Calculated properties

## clean mixed-dimer GaP(001)-2×4, reaction Zn(C2H5)2(g) → ZnC2H5* + C2H5* (dissociative adsorption; ZnC2H5 goes to the P atom and C2H5 to the Ga atom) at the two atoms of one dimer (bare Ga and bare P), 2.36 nm² cell
r2SCAN+rVV10 results
remark: charges from the smooth valence density
total Bader charge of the atoms that came from the gas (with the products adsorbed): -0.05 e